Calculated properties

Ti2Co3NiAl10 [Amm2, #38], uniaxially strained by -1.6% along [010] by MACE-MPA-0 (machine-learned potential) → total energy per atom referenced to zero strain 2.362 meV atom⁻¹, uniaxial stress (tension positive) -3.511 GPa
beta-TeO2 [Pbca], -4.5% biaxial strain in the (001) plane, other dimensions held by r²SCAN+D3(BJ) → total energy per atom referenced to zero strain 24.96 meV atom⁻¹, half-trace of the in-plane stress tensor (compression negative) -6.143 GPa
RbTiBr3 [P63/mmc, #194], (11-20)-plane biaxial strain: -0.8% by PET-OMat-S (machine-learned potential) → total energy per atom referenced to zero strain 0.420 meV atom⁻¹, half-trace of the in-plane stress tensor (compression negative) -0.253 GPa
anatase TiO2, (001)-plane biaxial strain: -2% by GGA-PBEsol → total energy per atom referenced to zero strain 7.933 meV atom⁻¹, half-trace of the in-plane stress tensor (compression negative) -5.395 GPa
C7H8N4Te [P21, #4], (010)-plane biaxial strain: -1% by rVV10 → total energy per atom referenced to zero strain 0.025 meV atom⁻¹, half-trace of the in-plane stress tensor (compression negative) -0.118 GPa
CaTiGe2O7 [C2], +1% biaxial strain in the (001) plane, other dimensions held by rigid-ion Morse (force field) → total energy per atom referenced to zero strain 2.418 meV atom⁻¹, half-trace of the in-plane stress tensor (compression negative) 3.009 GPa
BaNiO3 [P63mc, #186], (0001)-plane biaxial strain: +1.5% by BEEF-vdW → total energy per atom referenced to zero strain 2.887 meV atom⁻¹, half-trace of the in-plane stress tensor (compression negative) 2.510 GPa
C8H7SbTe2 [P21, #4], (001)-plane biaxial strain: -1.5% by rVV10 → total energy per atom referenced to zero strain 0.796 meV atom⁻¹, half-trace of the in-plane stress tensor (compression negative) -0.616 GPa
Ca2ZnSb2 [C2/m, #12], +2% biaxial (010) strain at constant perpendicular cell length by MACE-MPA-0 (machine-learned potential) → total energy per atom referenced to zero strain 5.621 meV atom⁻¹, half-trace of the in-plane stress tensor (compression negative) 1.554 GPa
B2 MnPd [Pm-3m], -1.2% biaxial strain in the (001) plane by r²SCAN (remark: not the ground state; doubtful) → total energy per atom referenced to zero strain -5.616 meV atom⁻¹
Ta2Co2Al [P4/mbm, #127], +3% biaxial (001) strain at constant perpendicular cell length by r²SCAN (remark: doubtful) → total energy per atom referenced to zero strain 34.41 meV atom⁻¹
SnPb7Se4Te4 [Pm, #6], (010)-plane biaxial strain: -2.4% by rev-vdW-DF2 → total energy per atom referenced to zero strain 10.45 meV atom⁻¹, half-trace of the in-plane stress tensor (compression negative) -2.280 GPa
PtZn8 [I4/mmm, #139], (001)-plane biaxial strain: +2% by r²SCAN (remark: doubtful) → total energy per atom referenced to zero strain 3.648 meV atom⁻¹
AgIn2F7 [R-3m, #166], uniaxially strained by -1.5% along [0001] by r²SCAN → total energy per atom referenced to zero strain 1.270 meV atom⁻¹, uniaxial stress (tension positive) -1.678 GPa
BaZnO2 [P3121, #152], (10-10)-plane biaxial strain: -0.8% by rigid-ion Morse (force field) → total energy per atom referenced to zero strain 0.694 meV atom⁻¹, half-trace of the in-plane stress tensor (compression negative) -0.817 GPa
Sc6Zr3SO2 [C2/m, #12], shear strain of +4.5% between the [001] and [010] directions by PET-OMAD-S (machine-learned potential) → total energy per atom referenced to zero strain 4.351 meV atom⁻¹, shear component of the stress tensor 1.759 GPa
ilmenite-type LiNbO3 [R-3, #148], shear strain of +3.6% between the [1-100] and [0001] directions by GGA-PBEsol → total energy per atom referenced to zero strain 0.928 meV atom⁻¹, shear component of the stress tensor 0.726 GPa
InHfTi2N4 [P2/m, #10], shear strain of +4.5% between the [001] and [010] directions by CHGNet 0.3.0 (machine-learned potential) → total energy per atom referenced to zero strain 2.388 meV atom⁻¹, shear component of the stress tensor 1.612 GPa
AuBiTe [C2/c, #15], (001)-plane biaxial strain: +1.6% by r²SCAN → total energy per atom referenced to zero strain 3.154 meV atom⁻¹, half-trace of the in-plane stress tensor (compression negative) 1.021 GPa
HfZrTi2O8 [Cm, #8], (001)-plane biaxial strain: -0.8% by SevenNet-l3i5 (machine-learned potential) → total energy per atom referenced to zero strain 0.954 meV atom⁻¹, half-trace of the in-plane stress tensor (compression negative) -1.456 GPa
Hg3SeTe2 [I-4m2], +3.6% shear strain between [100] and [001] by MS2 → total energy per atom referenced to zero strain 2.596 meV atom⁻¹, shear component of the stress tensor 0.723 GPa
kyanite (Al2SiO5), uniaxially strained by -1.5% along [010] by PET-OMat-S (machine-learned potential) → total energy per atom referenced to zero strain 2.101 meV atom⁻¹, uniaxial stress (tension positive) -4.752 GPa
KNa2YCl6 [R3], +3% biaxial strain in the (0001) plane by GGA-PBEsol → total energy per atom referenced to zero strain 3.665 meV atom⁻¹, half-trace of the in-plane stress tensor (compression negative) 0.901 GPa
Hf3Rh2PdAl3 [P-62m, #189], (0001)-plane biaxial strain: -1% by PET-OMat-S (machine-learned potential) → total energy per atom referenced to zero strain 1.012 meV atom⁻¹, half-trace of the in-plane stress tensor (compression negative) -0.930 GPa
HfZrMo4O16 [Pm, #6], (001)-plane biaxial strain: +1.6% by GGA-PBEsol → total energy per atom referenced to zero strain 2.600 meV atom⁻¹, half-trace of the in-plane stress tensor (compression negative) 1.690 GPa
Pb5SnSe6 [P-3m1, #164], +3% biaxial (11-20) strain at constant perpendicular cell length by r²SCAN (remark: doubtful: two programs disagree under PBEsol) → total energy per atom referenced to zero strain 18.29 meV atom⁻¹
ordered SnS0.25Se0.75 [C2/m, #12], uniaxially strained by -1.6% along [001] by MS0 → total energy per atom referenced to zero strain 1.441 meV atom⁻¹, uniaxial stress (tension positive) -1.088 GPa
Pt2CoRu5Al8 [I4/mmm, #139], (100)-plane biaxial strain: +1% by CHGNet 0.3.0 (machine-learned potential) → total energy per atom referenced to zero strain 1.742 meV atom⁻¹, half-trace of the in-plane stress tensor (compression negative) 2.045 GPa
Pb2Hf7O16 [R-3, #148], shear strain of +3.6% between the [1-100] and [0001] directions by PET-MAD-S 1.6 (machine-learned potential) → total energy per atom referenced to zero strain 4.715 meV atom⁻¹, shear component of the stress tensor 3.331 GPa
WV3O8 [Cmmm, #65], (001)-plane biaxial strain: +2% by PET-OMat-S (machine-learned potential) → total energy per atom referenced to zero strain 7.360 meV atom⁻¹, half-trace of the in-plane stress tensor (compression negative) 5.401 GPa
Mg2GeSe4 [Fd-3m, #227], (001)-plane biaxial strain: -0.75% by LC-ωPBE → total energy per atom referenced to zero strain 0.863 meV atom⁻¹, half-trace of the in-plane stress tensor (compression negative) -0.697 GPa
Al4InGaP4As2 [Cm, #8], uniaxially strained by +1.5% along [001] by MACE-MPA-0 (machine-learned potential) → total energy per atom referenced to zero strain 1.640 meV atom⁻¹, uniaxial stress (tension positive) 1.562 GPa